Computed values

[rev-vdW-DF2] unfunctionalized AlN(10-10), ordered monolayer of the sulfonic acid C18H38O3S (R-SO3H → RSO3* + H*, R = octadecyl, H* on a surface anion) (remark: not checked against measurements; a small difference, which magnifies errors): differential reaction energy per molecule from 2.59 to 3.24 molecules/nm² (negative = favorable) = -6.6 eV, differential reaction energy per molecule from 3.24 to 4.32 molecules/nm² (negative = favorable) = -4.1 eV
[BEEF-vdW on rev-vdW-DF2 geometries] adsorbate-free monoclinic ZrO2(-111) surface, ordered monolayer of the carboxylic acid C13H23F3O2 (R-COOH → RCOO* + H*, R = 12,12,12-trifluorododecyl, H* on a surface anion) (remark: not checked against measurements; a small difference, which magnifies errors): differential reaction energy per molecule from 2.25 to 4.51 molecules/nm² (negative = favorable) = -1.0 eV
[r²SCAN+rVV10 on rev-vdW-DF2 geometries] pristine Ru(10-10), ordered monolayer of the carboxylic acid C9H18O2 (R-COOH → RCOO* + ½ H2, R = octyl) (remark: not checked against measurements; a small difference, which magnifies errors): differential reaction energy per molecule from 3.49 to 4.36 molecules/nm² (negative = favorable) = -2.9 eV
[r²SCAN+rVV10 on rev-vdW-DF2 geometries] unfunctionalized RuO2(110), ordered monolayer of the alcohol C4H10O (R-OH → RO* + H*, R = butyl, H* on a surface anion) (remark: not checked against measurements; r2SCAN+rVV10's magnetism here may be an artefact; a small difference, which magnifies errors; at one density or more, without spin, though the layer may be magnetic): differential reaction energy per molecule from 2.55 to 3.40 molecules/nm² (negative = favorable) = -1.1 eV
[rev-vdW-DF2] pristine W(110), ordered monolayer of the thiol C18H38S (R-SH → RS* + ½ H2, R = octadecyl) (remark: not checked against measurements; a small difference, which magnifies errors): differential reaction energy per molecule from 3.54 to 4.04 molecules/nm² (negative = favorable) = -3.7 eV, differential reaction energy per molecule from 4.04 to 4.72 molecules/nm² (negative = favorable) = -4.0 eV
[optB88-vdW on rev-vdW-DF2 geometries] bare NiAl(110), ordered monolayer of the carboxylic acid C13H26O2 (R-COOH → RCOO* + ½ H2, R = dodecyl) (remark: not checked against measurements; a small difference, which magnifies errors): differential reaction energy per molecule from 3.46 to 4.33 molecules/nm² (negative = favorable) = -3.3 eV